Computed values

## clean (0001) surface of cobalt, surface Co atom (bonded to 9 Co, and to N of the adsorbate; 0.3 Å above the adsorbate-free surface's top heavy atom) beside intact adsorbed NMe3, adsorbate coverage of 1.19 per nm²
r2SCAN ΔSCF on r2SCAN+rVV10 geometries results
remark: its lab check passed, but had no case like this; about the mean of a spin-split line
core-level Co 2p3/2 binding-energy shift (relative to the substrate's own line): -0.10 eV
initial-state part of the Co 2p3/2 shift (relative to the substrate's own line): -0.19 eV
final-state (screening) part of the Co 2p3/2 shift (relative to the substrate's own line): 0.09 eV